First-principles data

With HISS, we obtain for a Si vacancy near the interface of SiO2 on 4H-SiC(11-20) (0.7 Å into the 4H-SiC from interface 1, at a site bonded to 3 C + 1 O) (remark: one site in one model; not converged with the cell's size; the same calculation in HSE06 missed its lab check) an effective correlation energy U (negative for negative-U behavior), charge state -3 of 1.29 eV.